## loss of one H atom from adsorbed N$_2$H$_4$ to the Ru(0001) surface, leaving NH$_2$NH* and H*, at a CO precoverage of 9.8 per nm², 1.02 nm² surface supercell
harmonic transition-state theory on rev-vdW-DF2 results
remark: this method missed its lab check on clean surfaces' barriers; any barrier to entering the layer is left out
log10 of the unblocked reaction probability per gas-surface encounter at 300 °C (no blocking by the layer): 0.0

## loss of one H atom from adsorbed H$_2$O to the Mo(321) surface, leaving OH* and H*, at a CH$_2$CHCH$_2$ precoverage of 2.7 per nm², 1.11 nm² surface supercell
harmonic transition-state theory on r²SCAN+rVV10//rev-vdW-DF2 results
remark: the same calculation in rev-vdW-DF2 missed its lab check on clean surfaces' barriers; any barrier to entering the layer is left out
log10 of the unblocked reaction probability per gas-surface encounter at 300 °C (no blocking by the layer): 0.0

## reaction Rh(MeCp)(chd)* → Rh(cyclo[C(CH2)CHCHCHCH])(chd)* + H* on Rh(211) precovered with 7.9 O per nm², 1.78 nm² cell, chd: 1,3-cyclohexadiene
harmonic transition-state theory on optB88-vdW//rev-vdW-DF2 results
remark: the same calculation in rev-vdW-DF2 missed its lab check on clean surfaces' barriers; the layer rearranges into a higher form than its reference, and a lower one may exist; may be too fast, as any rise to the separated fragments isn't counted
log10 of the unblocked reaction probability per gas-surface encounter at 300 °C (no blocking by the layer): -0.1

## Ir(acac)3* → Ir(CH$_3$C(O)CC(CH$_3$)O)(acac)2* + H* step on iridium (211) bearing 5.5 adsorbed NH per nm², 1.82 nm² cell, acac: acetylacetonate
harmonic transition-state theory on RPBE//rev-vdW-DF2 results
remark: the layer rearranges into a higher form than its reference, and a lower one may exist; the search may have missed a lower arrangement of the layer; any barrier to entering the layer is left out; may be too fast, as any rise to the separated fragments isn't counted
log10 of the unblocked reaction probability per gas-surface encounter at 300 °C (no blocking by the layer): -33.2